DFT results

Crystal, Case, Theory, Remark, Cation layer 7 effective coordination number (layers numbered from the higher-vacuum-level side), Cation layer 8 effective coordination number (layers numbered from the higher-vacuum-level side)
vacuum-separated Hf0.5Zr0.5O2 (110) slab containing 8 cation layers and constructed from the monoclinic structure (space group P21/c), "Hf and Zr in alternate planes, bare", r2SCAN+rVV10, not checked against measurements, 6.5, 5.3